Formula	Symmetry	Case	Functional	Remark	Result
Ga6Al2Se5S3	P3m1, no. 156	S-site Te (TeS) (site 2 of 3), 1 in 9	r2SCAN	doubtful: it includes the strain energy of another functional's geometry	substitution energy E_sub 0.70 eV
ScPd14Zn	P4/mmm, no. 123	neutral Pd monovacancy (VPd) (site 4 of 5), 32-atom cell	HSE06	-	mean density of states in a window of roughly ±0.4 eV centred on EF 0.665 states/eV per atom